Simulation summary

LDA predicts that orthorhombic WNbC₂ (space group Imm2) (remark: doubtful: it includes the strain energy of another functional's geometry) has an energy of mixing from WC and NbC in the P-6m2 structure of 5.436 meV/atom.